DFT results

Compound & System & Method & Remark & Result \\
\hline
Si3Ge (P-4m2) with Bi on 1.56% of the Ge sites (1.9×10²⁰ cm⁻³) & ordered alloy, periodic array of neutral dopants, at the undoped r2SCAN lattice, no spin-orbit coupling & r2SCAN meta-GGA & not checked against measurements & dopant scattering potential for electrons (rms matrix element times cell volume, between states 0.40 Å⁻¹ apart and 0.20 eV from the band edge) 88 eV Å³ \\
cubic SrTiO3 (Pm-3m) with Cl/(Cl+O) = 4.17% (2.1×10²¹ cm⁻³) & periodic array of neutral dopants, at the undoped r2SCAN lattice, no spin-orbit coupling & LAK on r²SCAN geometries & not checked against measurements; forms that distort the whole host were lower & dopant scattering potential for electrons (rms matrix element times cell volume, between states 0.80 Å⁻¹ apart and 0.09 eV from the band edge) 32 eV Å³ \\
Y-doped GaN (P63mc, 1.39% of Ga sites substituted, 6.1×10²⁰ cm⁻³) & periodic array of neutral dopants, at the undoped r2SCAN lattice, no spin-orbit coupling & TASK on r²SCAN geometries & not checked against measurements & dopant scattering potential for electrons (rms matrix element times cell volume, between states 0.40 Å⁻¹ apart and 0.65 eV from the band edge) 28 eV Å³ \\
SiGe (F-43m) with O replacing 1.56% of the Ge atoms (3.7×10²⁰ cm⁻³) & ordered alloy, periodic array of neutral dopants, at the undoped r2SCAN lattice, site symmetry mm2, no spin-orbit coupling & LAK on r²SCAN geometries & not checked against measurements & dopant scattering potential for electrons (rms matrix element times cell volume, between states 0.57 Å⁻¹ apart and 0.04 eV from the band edge) 8 eV Å³ \\